DFT results

Crystal & Symmetry & Case & Functional & Remark & Result & lab value \\
\hline
MnMo & Cmmm & - & DFT (LDA) & - & near-Fermi-level density of states (DOS, window half-width ≈ 0.2 eV) 1.138 states/eV per atom; ⟨vF⟩ 4.039 10⁵ m/s; spin polarization P close to the Fermi level 37.94 %; maximum site-projected spin moment 1.198 μ_B & - \\
NbTiO4 & Cmmm & - & MACE-MPA-0 (machine-learned potential) & - & mean atomic volume 11.5 Å³ per atom & - \\
ordered GeS0.75Se0.25 & Cmmm & - & PET-OMat-S (machine-learned potential) & - & lowest optical-branch frequency at the BZ center (negative for an imaginary mode) -129.6 cm⁻¹ & - \\
TiZrGe2Si2 & F222 & - & PW91 & - & near-Fermi-level density of states (DOS, window half-width ≈ 0.2 eV) 0.368 states/eV per atom & - \\
Al2GaP2Sb & P3m1 & - & DFT-PBEsol & - & lowest optical-branch frequency at the BZ center (negative for an imaginary mode) 53.68 cm⁻¹ & - \\
V3CaRbO9 & P-6c2 & - & PBE+U & - & heat of formation -2.60 eV/atom & - \\
Ag2CO3 & P21/m & [100], [010] shear strain component = +3.6% & rSCAN & - & conduction-band effective mass 0.68 mₑ & - \\
HfZrGe2O8 & I-4 & -4.5% biaxial strain in the (001) plane & DFT-PBE & - & a-axis length 4.679 Å; cell parameter along the c axis 11.13 Å; mass per unit volume 7.399 g/cm3; average nearest-neighbor distance 1.812 Å; shortest bond length from Zr to its first coordination sphere 2.076 Å; maximum first-shell bond length around zirconium 2.328 Å & - \\
Pt2Se3S & - & sheet & DFT-PBE & - & calculated E_gap 1.48 eV & - \\
AlMn3C & Pm-3m & spin-unpolarized & LDA (VWN) & - & near-Fermi-level density of states (DOS, window half-width ≈ 0.4 eV) 1.571 states/eV per atom & - \\
ZnO & P63mc & - & HSE06@PBE & - & calculated lowest direct band-gap energy E_dir 2.388 eV & ZnO (wurtzite, P63mc): band gap 3.37 eV (bulk) \\
La2VAlO6 & P4/mmm & - & DFT-PBEsol & - & mass per unit volume 6.738 g/cm3; average nearest-neighbor distance 2.048 Å; a-axis length 3.811 Å; cell parameter along the c axis 7.667 Å; ⟨dNN⟩ (V site, 6-fold coordination) 1.928 Å & - \\
L10 ZnPt & - & -1% isotropic strain within the (001) plane & DFT-PBE & - & calculated E_gap 0.00 eV & - \\
TiSi2O6 & C222 & -2% isotropic strain within the (001) plane & DFT-PBE & - & energy relative to the unstrained structure 4.624 meV per atom; half-trace of the in-plane stress tensor (compression negative) -2.166 GPa & - \\
MgGe2ZrO5 & P3m1 & +1.5% biaxial strain in the (0001) plane, other dimensions held & rVV10 & without LO-TO splitting & highest phonon wavenumber at q = 0 (without LO–TO splitting) 629 cm⁻¹ & - \\
Sn2Si4C5Ge & Pm & +1.2% uniaxial strain along [100] & DFT-r2SCAN & - & mean atomic volume 13.3 Å³ per atom & - \\